{"formula": "CrNi7", "sg": "P4/mmm, no. 123", "case": "vanadium-for-Cr substitution, 1 in 4", "xc": "PBEsol", "remark": "doubtful", "energy of substitution [eV]": -1.02}
{"formula": "Ti6N", "sg": "P-31m, no. 162", "case": "O_N defect, 1 in 4", "xc": "r2SCAN", "energy of substitution [eV]": -1.91}
{"formula": "Cu2CdSiS4", "sg": "Pmn21", "case": "W substituting for Cd, 1 in 4", "xc": "r²SCAN+rVV10", "remark": "doubtful: it includes the strain energy of another functional's geometry", "energy of substitution [eV]": 4.07}
{"formula": "tetragonal LaVO4", "case": "Sr_La defect, 1 in 6", "xc": "r²SCAN+rVV10", "energy of substitution [eV]": 4.58}